According to WC, the (101̄0) face of PdNiCu₂ (R3̄m) (5.2 Å film) has a net spin moment of 0.13 Bohr magnetons per atom.
According to SevenNet-l3i5+D3(BJ) (machine-learned potential), MgBeSe₂ (I4̄2d) has a wavenumber of the lowest-lying optical phonon at the Brillouin zone centre (negative if imaginary) of 89.55 cm^-1.